DFT results

[DFT-r2SCAN] MoTi3 (#166): density = 5.98 g/cm³, energy above competing phases = 44 meV/atom, cohesive energy = 4.94 eV/atom, states at Fermi level = 0.93 per eV per atom
[DFT-r2SCAN] PbZr3O2 (C2/m): density = 8.37 g/cm³, energy above competing phases = 50 meV/atom, cohesive energy = 6.28 eV/atom, states at Fermi level = 0.19 per eV per atom
[DFT-r2SCAN] HfN10Nb5Sc3Zn (#20): density = 7.59 g/cm³, energy above competing phases = 3 meV/atom, cohesive energy = 6.63 eV/atom
[DFT-r2SCAN] Ge2HfN5Y (#11): density = 6.71 g/cm³, cohesive energy = 5.61 eV/atom
[DFT-PBEsol] fluorite-type cobalt disilicide (#225): density = 5.10 g/cm³, energy above competing phases = -93 meV/atom, states at Fermi level = 0.33 per eV per atom [experimental value: density = 4.9 g/cm³ (300 K)]
[r2SCAN+U] AlB2MoO6 (#148): density = 4.44 g/cm³, energy above competing phases = -6 meV/atom
[r2SCAN+rVV10] CoSn3Sb3 (P1): density = 7.09 g/cm³, cohesive energy = 3.31 eV/atom, states at Fermi level = 0.532 per eV per atom
[r2SCAN+U] Cu3O7Si2 (#164): density = 3.56 g/cm³
[DFT-r2SCAN] AlMo2N5 (#2): density = 4.32 g/cm³, energy above competing phases = 51 meV/atom, cohesive energy = 5.54 eV/atom
[DFT-r2SCAN] Ir4Mn3 (#146): density = 15.83 g/cm³, energy above competing phases = 98 meV/atom, cohesive energy = 5.77 eV/atom, states at Fermi level = 0.79 per eV per atom
[r2SCAN+rVV10] Al5C3 (P31m), no spin: density = 2.77 g/cm³, cohesive energy = 5.22 eV/atom
[r2SCAN+rVV10] Se5V3 (#2): density = 5.69 g/cm³, energy above competing phases = 2 meV/atom, cohesive energy = 4.50 eV/atom, states at Fermi level = 0.17 per eV per atom